DFT results

When C14H10CdO6 [P2/c, No. 13] is calculated with r²SCAN+rVV10, the density-of-states mass md* for holes is 7.1 m_e, the NV (300 K) is 4.7e+20 cm⁻³ and the E(VB) − E(VB−1) is 0.00 eV.

We ran r²SCAN+U shifted to the HSE06 gap on CdFe(SO4)2 [C2/m] and found that its nb(589 nm) is 1.71, its n(589 nm) at 17° from the a axis is 1.72 and its refractive index at 19° from [001] at a wavelength of 589 nm is 1.74.

We ran r2SCAN meta-GGA on Ag12ZnSn3 [P4/mmm] and found that its Zn-site Vzz is 1.25 ×10²¹ V/m², its asymmetry parameter of the electric field gradient at Zn is 0.00, its size of the Zn NMR quadrupolar coupling CQ is 3.69 MHz and its highest pure quadrupole resonance frequency of zinc is 1.11 MHz.

We ran r²SCAN+rVV10 on Hg3SnTe2F6 [C2/m, No. 12] and found that its mean Bader effective charge QB of Hg is 0.45 e, its mean Bader effective charge QB of Sn is 2.81 e, its mean Bader effective charge QB of Te is 0.22 e and its mean Bader effective charge QB of F is -0.77 e.